Calculated properties

At the r2SCAN level, Ba₂Mg₆ZnIn [No. 166] (remark: metallic, and in good metals electrons carry most of the heat) shows a bulk-to-shear modulus ratio of 1.49, a speed of sound (longitudinal) of 4.15 km s⁻¹, a transverse sound velocity of 2.47 km s⁻¹, an average speed of sound of 2.73 km s⁻¹, a Debye temperature of 262 K and a κ_min of 0.52 W m⁻¹ K⁻¹. At the r2SCAN level, Mg₄Rh₃Cu [No. 139] (remark: metallic, and in good metals electrons carry most of the heat) shows a bulk-to-shear modulus ratio of 1.95, a speed of sound (longitudinal) of 5.40 km s⁻¹, a transverse sound velocity of 2.98 km s⁻¹, an average speed of sound of 3.32 km s⁻¹, a Debye temperature of 404 K and a κ_min of 1.1 W m⁻¹ K⁻¹. According to r2SCAN, YMnAl₅ [No. 123] (remark: metallic, and in good metals electrons carry most of the heat) has a bulk-to-shear modulus ratio of 1.25, a speed of sound (longitudinal) of 6.74 km s⁻¹, a transverse sound velocity of 4.19 km s⁻¹, an average speed of sound of 4.62 km s⁻¹, a Debye temperature of 523 K and a κ_min of 1.2 W m⁻¹ K⁻¹. At the r2SCAN level, TbRuAsO [No. 129] (remark: metallic, and in good metals electrons carry most of the heat) shows a bulk-to-shear modulus ratio of 2.19, a speed of sound (longitudinal) of 4.59 km s⁻¹, a transverse sound velocity of 2.45 km s⁻¹, an average speed of sound of 2.73 km s⁻¹, a Debye temperature of 320 K and a κ_min of 0.82 W m⁻¹ K⁻¹. At the r2SCAN level, Sc₆Si₂SbSe₃ [No. 12] (remark: metallic, and in good metals electrons carry most of the heat) shows a bulk-to-shear modulus ratio of 1.54, a speed of sound (longitudinal) of 5.74 km s⁻¹, a transverse sound velocity of 3.39 km s⁻¹, an average speed of sound of 3.75 km s⁻¹, a Debye temperature of 402 K and a κ_min of 0.90 W m⁻¹ K⁻¹. According to r2SCAN+U, ScGeMoO₆ [No. 102] has a bulk-to-shear modulus ratio of 2.05, a speed of sound (longitudinal) of 8.51 km s⁻¹, a transverse sound velocity of 4.63 km s⁻¹, an average speed of sound of 5.16 km s⁻¹, a Debye temperature of 696 K and a κ_min of 2.0 W m⁻¹ K⁻¹. According to r2SCAN+U, BaZnCoF₆ [No. 15] has a bulk-to-shear modulus ratio of 3.11, a speed of sound (longitudinal) of 4.59 km s⁻¹, a transverse sound velocity of 2.18 km s⁻¹, an average speed of sound of 2.45 km s⁻¹, a Debye temperature of 292 K and a κ_min of 0.80 W m⁻¹ K⁻¹. At the r2SCAN level, PrRhSi₂ [No. 63] (remark: metallic, and in good metals electrons carry most of the heat) shows a bulk-to-shear modulus ratio of 2.41, a speed of sound (longitudinal) of 5.42 km s⁻¹, a transverse sound velocity of 2.80 km s⁻¹, an average speed of sound of 3.14 km s⁻¹, a Debye temperature of 351 K and a κ_min of 0.87 W m⁻¹ K⁻¹. At the r2SCAN+rVV10 level, InS [P63/mmc] shows a bulk-to-shear modulus ratio of 1.76, a speed of sound (longitudinal) of 3.38 km s⁻¹, a transverse sound velocity of 1.92 km s⁻¹, an average speed of sound of 2.14 km s⁻¹, a Debye temperature of 214 K and a κ_min of 0.46 W m⁻¹ K⁻¹. According to r2SCAN, Sr2Pd4CuGa3 [P-4m2] (remark: metallic, and in good metals electrons carry most of the heat) has a bulk-to-shear modulus ratio of 4.80, a speed of sound (longitudinal) of 3.91 km s⁻¹, a transverse sound velocity of 1.58 km s⁻¹, an average speed of sound of 1.79 km s⁻¹, a Debye temperature of 198 K and a κ_min of 0.54 W m⁻¹ K⁻¹. At the r2SCAN level, ScZrCo [Cm] (remark: metallic, and in good metals electrons carry most of the heat) shows a bulk-to-shear modulus ratio of 2.12, a speed of sound (longitudinal) of 4.99 km s⁻¹, a transverse sound velocity of 2.69 km s⁻¹, an average speed of sound of 3.00 km s⁻¹, a Debye temperature of 335 K and a κ_min of 0.81 W m⁻¹ K⁻¹. According to r2SCAN, La₃Au₂Al₇ [No. 166] (remark: metallic, and in good metals electrons carry most of the heat) has a bulk-to-shear modulus ratio of 1.64, a speed of sound (longitudinal) of 4.85 km s⁻¹, a transverse sound velocity of 2.81 km s⁻¹, an average speed of sound of 3.12 km s⁻¹, a Debye temperature of 337 K and a κ_min of 0.76 W m⁻¹ K⁻¹.